Calculated properties

## cubic VAl12 (001) [Im-3], film 7.5 angstroms in thickness
r²SCAN results
net magnetic moment: 0.11 μB per atom

## AgNiO2, (100) film, about 10 Å thick (on the ordered crystal's own axes), with Se for the outermost O
r²SCAN results
net magnetic moment: 0.34 μB per atom

## Mn2Te3 [P63/mcm], (10-11) surface, 8.1 Å film
GGA-PBEsol results
net magnetic moment: 1.30 μB per atom

## cubic KRbCoF6 [F-43m]
rSCAN results
net magnetic moment: 0.56 μB per atom

## CrAl8 [I4/mmm], (001) surface, 7.8 Å film
DFT-LDA results
net magnetic moment: 0.32 μB per atom

## tetragonal Ni2Cu (001) [I41/amd], film 10.5 angstroms in thickness
GGA-PBEsol results
net magnetic moment: 0.35 μB per atom

## orthorhombic Mn2AlGaGe2 [Imma]
PBEsol+SOC results
net magnetic moment: 0.70 μB per atom

## orthorhombic Mn2ZrWO8 [Cmmm]
GGA-PBEsol results
remark: not the ground state
net magnetic moment: 0.67 μB per atom

## tetragonal Tb2O2Te [I4/mmm]
r²SCAN results
net magnetic moment: 2.40 μB per atom

## MnAu8Cu2, (110) film, about 8 Å thick (on the ordered crystal's own axes), with Pd for the outermost Au
GGA-PBEsol results
net magnetic moment: 0.41 μB per atom

## rhombohedral Mn2SSe2 [R-3m], 2D sheet, 2 layers thick
DFT-LDA results
net magnetic moment: 1.24 μB per atom

## rhombohedral Nb3VTe8 [R-3m], 2D sheet, layer count 1
HSE06+D3(BJ) results
remark: not the ground state
net magnetic moment: 0.24 μB per atom

## monoclinic Ni4ZnO5 (100) [C2/m], film 4.3 angstroms in thickness
r²SCAN results
remark: not the ground state
net magnetic moment: 0.72 μB per atom

## rhombohedral PdNiCu2 (11-20) [R-3m], film 5.2 angstroms in thickness
GGA-PBEsol results
net magnetic moment: 0.12 μB per atom

## Ca2CuFeO3S, (100) film, about 8 Å thick
HSE results
net magnetic moment: 0.62 μB per atom

## tetragonal MnBiO4 (110) [I41/amd], film 7.7 angstroms in thickness
r²SCAN+rVV10 results
net magnetic moment: 0.33 μB per atom